DFT results

rhombohedral Ga₄P₃Bi (R3m) by DFT (LDA) (remark: doubtful: it includes the strain energy of another functional's geometry) → ΔE_f -0.2 eV/atom
CaIn2PbBr6 (R3), +3% uniaxial strain along [0001] by sX-LDA → calculated band gap 3.4 eV